Simulation summary

PBEsol predicts that AGSe (space group P-4m2, no. 115) has an elastic constant C44 of 24.38 GPa, a Poisson's ratio (Hill average) of 0.362, a longitudinal speed of sound in a polycrystal of 3.840 km/s, a transverse speed of sound in a polycrystal of 1.786 km/s and an elastic Debye temperature of 206.7 K. As measured, AgGaSe2 (chalcopyrite, I-42d) has a Debye temperature of 156 K.

SevenNet-l3i5 (machine-learned potential) gives Rh2LaSi2N (space group I4/mmm, no. 139) an elastic constant C44 of 31.58 GPa, a Poisson's ratio (Hill average) of 0.398, a longitudinal speed of sound in a polycrystal of 5.572 km/s, a transverse speed of sound in a polycrystal of 2.298 km/s and an elastic Debye temperature of 305.8 K.

PET-OMAD-S (machine-learned potential) predicts that zinc cyanamide (space group R-3m, no. 166) has an elastic constant C44 of 7.49 GPa, a highest zone-centre vibration of the computed cell of 2056 cm⁻¹ and a Poisson's ratio (Hill average) of 0.389.

PBEsol predicts that ZrSnS4 (space group I-4) has an elastic constant C44 of 9.14 GPa, a highest zone-centre vibration of the computed cell of 368.1 cm⁻¹, a Poisson's ratio (Hill average) of 0.268, a longitudinal speed of sound in a polycrystal of 2.325 km/s, a transverse speed of sound in a polycrystal of 1.309 km/s and an elastic Debye temperature of 143.0 K.

Stillinger-Weber (force field) gives hexagonal cadmium telluride an elastic constant C44 of 18.21 GPa, a Poisson's ratio (Hill average) of 0.298, a longitudinal speed of sound in a polycrystal of 3.436 km/s, a transverse speed of sound in a polycrystal of 1.844 km/s and an elastic Debye temperature of 189.3 K. As measured, CdTe (F-43m) has a longitudinal speed of sound of 3.08 km/s and a Debye temperature of 162 K. As measured, CdTe (zincblende, F-43m) has a Poisson's ratio of 0.41 and a transverse speed of sound of 1.7 km/s (300 K).

r²SCAN gives GaAlCu2Co2Ru2 (space group P4mm, no. 99) (periodic 1/1 multilayer) (remark: doubtful) an elastic constant C44 of 140.4 GPa and a Poisson's ratio (Hill average) of 0.319.

HSE06 predicts that w-aluminum nitride has an elastic constant C44 of 123.2 GPa, a Poisson's ratio (Hill average) of 0.244, a Vickers hardness (empirical estimate) of 19.95 GPa, a longitudinal speed of sound in a polycrystal of 10.90 km/s, a transverse speed of sound in a polycrystal of 6.344 km/s and an elastic Debye temperature of 961.0 K. As measured, it has a C44 of 124 GPa (wurtzite), a Poisson's ratio of 0.25 (ceramic, 298 K), a microindentation hardness of 12 GPa (hexagonal), a longitudinal speed of sound of 10.4 km/s, a transverse speed of sound of 6333 m/s (wurtzite) and a Debye temperature of 1150 K (wurtzite).

rVV10 gives CdZnC2N4 (space group R-3m, no. 166) (periodic 1/1 multilayer) an elastic constant C44 of 9.89 GPa, a Poisson's ratio (Hill average) of 0.399, a longitudinal speed of sound in a polycrystal of 5.432 km/s, a transverse speed of sound in a polycrystal of 2.227 km/s and an elastic Debye temperature of 325.1 K.

MACE-MPA-0 (machine-learned potential) predicts that CoSmGe (space group P4/nmm, no. 129) has an elastic constant C44 of 38.71 GPa, a highest zone-centre vibration of the computed cell of 227.2 cm⁻¹, a Poisson's ratio (Hill average) of 0.266, a longitudinal speed of sound in a polycrystal of 4.094 km/s, a transverse speed of sound in a polycrystal of 2.313 km/s and an elastic Debye temperature of 285.1 K.

PET-MAD-S 1.6+D3(BJ) (machine-learned potential) gives Zn4SSeTe2 (space group I-4, no. 82) an elastic constant C44 of 37.88 GPa, a Poisson's ratio (Hill average) of 0.296, a longitudinal speed of sound in a polycrystal of 4.182 km/s, a transverse speed of sound in a polycrystal of 2.252 km/s and an elastic Debye temperature of 259.0 K.

SevenNet-0+D3(BJ) (machine-learned potential) gives InAlGa2Se2S2 (space group P3m1, no. 156) (periodic 1/1 multilayer) an elastic constant C44 of 8.07 GPa and a Poisson's ratio (Hill average) of 0.266.

CHGNet 0.3.0 (machine-learned potential) predicts that B4 magnesium sulfide has an elastic constant C44 of 16.28 GPa, a Poisson's ratio (Hill average) of 0.353, a longitudinal speed of sound in a polycrystal of 5.483 km/s, a transverse speed of sound in a polycrystal of 2.611 km/s and an elastic Debye temperature of 306.8 K.